Relaxed structures from a DFT study of a free-standing 1.01 nm thick (110) film of Nb3Al (Pm-3n); 11 atomic layers, both faces Nb-terminated and cut 0.92 Å above the next Al layer

They can include metastable forms, forms that only their symmetry keeps from distorting, and reference structures, such as a clean host or a free molecule. Many lattices were held, and may come from another functional.

A film (6 Al and 16 Nb atoms), relaxed in PBEsol:
22
Lattice="5.2049 0 0 0 7.3608 0 0 0 24.2" pbc="T T F"
Nb 0 4.766 7.762
Nb 2.602 6.275 7.762
Al 0 0.043 8.508
Al 2.602 3.638 8.508
Nb 2.602 0.84 9.417
Nb 0 2.841 9.417
Nb 1.301 5.521 10.266
Nb 3.904 5.521 10.266
Nb 0 0.923 11.163
Nb 2.602 2.758 11.163
Al 2.602 0 12.1
Al 0 3.68 12.1
Nb 2.602 4.603 13.037
Nb 0 6.438 13.037
Nb 1.301 1.84 13.934
Nb 3.904 1.84 13.934
Nb 0 4.52 14.783
Nb 2.602 6.521 14.783
Al 2.602 3.723 15.692
Al 0 7.318 15.692
Nb 2.602 1.086 16.438
Nb 0 2.595 16.438

A film (6 Al and 16 Nb atoms, spin-polarized), relaxed in r2SCAN:
22
Lattice="5.2049 0 0 0 7.3608 0 0 0 24.2" pbc="T T F"
Nb 0 4.748 7.676
Nb 2.602 6.293 7.676
Al 0 0.01 8.47
Al 2.602 3.671 8.47
Nb 2.602 0.84 9.361
Nb 0 2.84 9.361
Nb 1.301 5.521 10.254
Nb 3.904 5.521 10.254
Nb 0 0.943 11.126
Nb 2.602 2.737 11.126
Al 2.602 0 12.1
Al 0 3.68 12.1
Nb 2.602 4.624 13.074
Nb 0 6.418 13.074
Nb 1.301 1.84 13.946
Nb 3.904 1.84 13.946
Nb 0 4.521 14.839
Nb 2.602 6.52 14.839
Al 2.602 3.69 15.73
Al 0 7.351 15.73
Nb 2.602 1.068 16.524
Nb 0 2.613 16.524
